With DFT (r2SCAN), we obtain for Ti8FeAg3 (space group P4/mmm) a ρ × λ (worst axis) of 40.8 ×10⁻¹⁶ Ω m².

Calculations on Fr2NaMnAs2 (space group Ibam) with r2SCAN+rVV10 yield a ρ × λ (worst axis) of 324 ×10⁻¹⁶ Ω m² and a current spin polarization of 100 %.

Calculations on CaLaFe2Ge4 (space group P1) with DFT (r2SCAN) yield a ρ × λ (worst axis) of 67.8 ×10⁻¹⁶ Ω m².

With DFT (r2SCAN), we obtain for FeAlSi (space group I4mm) a ρ × λ (worst axis) of 98.2 ×10⁻¹⁶ Ω m².

With DFT (r2SCAN), we obtain for Mo5Si3 (space group P63/mcm) a ρ × λ (worst axis) of 16.4 ×10⁻¹⁶ Ω m².

Calculations on Sc2NiAl3 (space group P63/mmc) with DFT (r2SCAN) yield a ρ × λ (worst axis) of 24.4 ×10⁻¹⁶ Ω m² and a current spin polarization of 50 %.

Calculations on HfV2Ga4 (space group I4/mmm) with DFT (r2SCAN) yield a ρ × λ (worst axis) of 126 ×10⁻¹⁶ Ω m².

With r2SCAN+rVV10, we obtain for La6SiSb2Se3 (space group C2/m) a ρ × λ (worst axis) of 30.3 ×10⁻¹⁶ Ω m².